First-principles data

Calculations on the gas-phase dissociation Ru(CO)3(NCMe)⁻ → Ru(CO)3⁻ + MeCN (NCMe: acetonitrile) with ωB97M-V//ωB97X-D3(BJ) (remark: not checked against measurements) yield a reaction energy for dissociation at 0 K of 0.29 eV.
Calculations on the gas-phase dissociation LaCl3⁺ → LaCl2 + Cl⁺ with ωB97M-V//ωB97X-D3(BJ) (remark: not checked against measurements) yield a reaction energy for dissociation at 0 K of 8.25 eV.
Calculations on the gas-phase dissociation W(CO)4(SMe2)⁺ → W(CO)3(SMe2)⁺ + CO with ωB97M-V//ωB97X-D3(BJ) (remark: not checked against measurements; far from the other functionals) yield a reaction energy for dissociation at 0 K of 1.81 eV.
Calculations on the gas-phase dissociation n-Si4H10⁻ → SiH3SiHSiH2SiH3 + H⁻ (parent molecule: tetrasilane) with ωB97M-V//ωB97X-D3(BJ) (remark: not checked against measurements) yield a reaction energy for dissociation at 0 K of 3.02 eV.
With ωB97M-V//ωB97X-D3(BJ), we obtain for the gas-phase dissociation TiCp2Me⁺ → TiCpMe + Cp⁺ (remark: not checked against measurements) a reaction energy for dissociation at 0 K of 5.85 eV.
Calculations on the gas-phase dissociation PbOCl2⁻ → PbOCl⁻ + Cl with ωB97M-V//ωB97X-D3(BJ) (remark: not checked against measurements) yield a reaction energy for dissociation at 0 K of 2.67 eV.
Calculations on the gas-phase dissociation Mg(vinyl)2⁻ → Mg(vinyl)⁻ + C2H3 with ωB97M-V//ωB97X-D3(BJ) (remark: not checked against measurements) yield a reaction energy for dissociation at 0 K of 2.31 eV.
Calculations on the gas-phase dissociation AuMe(NH3)⁺ → Au(NH3) + CH3⁺ with ωB97M-V//ωB97X-D3(BJ) (remark: not checked against measurements) yield a reaction energy for dissociation at 0 K of 4.82 eV.
Calculations on the dissociation of Sc(SH)⁺ into Sc⁺ and SH in the gas phase with ωB97M-V//ωB97X-D3(BJ) (remark: not checked against measurements) yield a reaction energy for dissociation at 0 K of 3.34 eV.
With ωB97M-V//ωB97X-D3(BJ), we obtain for the gas-phase reaction RuH(PF3)2⁻ → RuH(PF3) + PF3⁻ (remark: not checked against measurements) a reaction energy for dissociation at 0 K of 4.01 eV.
With ωB97M-V//ωB97X-D3(BJ), we obtain for the gas-phase dissociation TaCl3Br⁻ → TaCl3 + Br⁻ (remark: not checked against measurements; a ground state's spin is unsure; spin-contaminated) a reaction energy for dissociation at 0 K of 2.30 eV.
Calculations on the gas-phase dissociation GeFCl⁺ → GeF⁺ + Cl with ωB97M-V//ωB97X-D3(BJ) (remark: not checked against measurements) yield a reaction energy for dissociation at 0 K of 0.93 eV.
Calculations on the gas-phase dissociation AlMe2Et⁻ → AlMe2 + C2H5⁻ with ωB97M-V//ωB97X-D3(BJ) (remark: not checked against measurements; the ion is at best metastable) yield a reaction energy for dissociation at 0 K of 3.44 eV.
Calculations on loss of CO from gas-phase Fe(CO)2(NO)2⁺ to form Fe(CO)(NO)2⁺ with ωB97M-V//ωB97X-D3(BJ) (remark: not checked against measurements; spin-contaminated) yield a reaction energy for dissociation at 0 K of 0.99 eV.
Calculations on the gas-phase dissociation Mo(EtCp)(CO)⁺ → Mo(EtCp) + CO⁺ with ωB97M-V//ωB97X-D3(BJ) (remark: not checked against measurements) yield a reaction energy for dissociation at 0 K of 10.21 eV.
Calculations on the gas-phase dissociation InCl(NMe2)2⁺ → In(NMe2)2⁺ + Cl with ωB97M-V//ωB97X-D3(BJ) (remark: not checked against measurements; a ground state's spin is unsure) yield a reaction energy for dissociation at 0 K of 2.90 eV.